With PET-MAD-S 1.6 (machine-learned potential), we obtain for CN2Ti2V (#164) (-0.8% [0001] uniaxial strain) a volume per atom of 9.4 Å³ per atom.

Calculations on GeSi5 (#10) (under an applied pressure of 2 GPa) with HSE06@PBE yield a calculated min. direct gap of 1.200 eV.

Calculations on L12 AuCu3 (#221) with DFT (LDA) yield an electronic density of states near the Fermi level (within about 0.2 eV) of 0.279 states/eV per atom and a Fermi-surface average of v_F of 8.582 10⁵ m/s.

With DFT-PBE, we obtain for CaO4S (#216) (+0.5% [001] uniaxial strain) an E_strain of 0.022 meV per atom and an applied uniaxial stress (σ > 0 for tension) of 0.052 GPa.